Calculated properties

[r²SCAN] LiCr2F7 [C2/c]: largest spin moment on one atom = 2.880 μB
[HSE06] La2RuAlO6 [P4/mmm]: largest spin moment on one atom = 0.607 μB